Computed values

Cu9CoSb2 (P-3m1); PBEsol; E_f 0.15 eV/atom
Mg3MnO4 (Pmmm, orthorhombic), N atom occupying an O lattice site (N_O) (site 1 of 3), 1/16 substitution; HSE06; calculated maximum bandgap in the neighbourhood of the Fermi energy 3.294 eV; calculated energy separation between the highest filled and lowest empty states 0.000 eV
MnFe2Al (F-43m, cubic), neutral Fe vacancy (V_Fe) (next to 4 Al and 4 Fe), calculated in a cell of 32 atoms; rMS-RPBEl (remark: doubtful); D(E) averaged from about 0.4 eV below to about 0.4 eV above E_F 0.593 states/eV per atom; spin polarization around the Fermi energy -0.52 %; net magnetic moment of the simulation cell (spin only) 10.24 μ_B; largest local spin magnetic moment μ_spin 3.468 μ_B
Bi2STeI2, Se substituting for I (site 2 of 2) in a sheet, 1 in 12; PBEsol (remark: doubtful); work function φ 6.07 eV
Rb5CuO2Te (P4/mmm, tetragonal); RS-DDH; absorption edge at α = 10 μm⁻¹ 4.732 eV; reflectance (589 nm) 7.568 %; RI at 589 nm 1.759; k at 589 nm 0.000; RI at 193 nm 2.265; k at 193 nm 0.824
PdBiAs (P213), (001) surface, 9.5 Å film; SCAN+rVV10; D(E) averaged from about 0.2 eV below to about 0.2 eV above E_F 0.417 states/eV per atom
(10-11)-oriented SrLa2 surface (P-3m1, trigonal), 18.6-Å-thick slab; r2SCAN; D(E) averaged from about 0.2 eV below to about 0.2 eV above E_F 1.500 states/eV per atom
(100)-oriented Sc2Zn surface (Pnma, orthorhombic), 9.2-Å-thick slab; r2SCAN; mean distance to the closest neighbouring atom 2.767 angstrom; film thickness t from the outermost nuclear positions 8.831 angstrom; shortest interatomic distance d_min 2.700 angstrom
(110)-oriented Ti2Ru3Al surface (P4/mmm, tetragonal), 8.6-Å-thick slab; N12; work function φ 4.26 eV
Ni2SiO4 (Fd-3m), Hf substituting for Ni, 1 in 8; vdW-DF (remark: doubtful: it includes the strain energy of another functional's geometry); substitution energy E_sub -5.11 eV
VFe5S8 (Pm); PET-OMat-S (machine-learned potential); volume per atom 15.8 A^3/atom
Mo2IrRh (Pmm2), neutral Rh-on-Mo antisite (site 1 of 2), 32-atom cell, from the pure elements; r2SCAN+SOC; ΔE_f -0.17 eV